Computed values

formula  space group  method  calculated E_g [eV]
Y5Mg5Fe4Al12Si6  P4/mmm  r2SCAN  0.0
Bi6VO16P2  C2  HSE06  3.6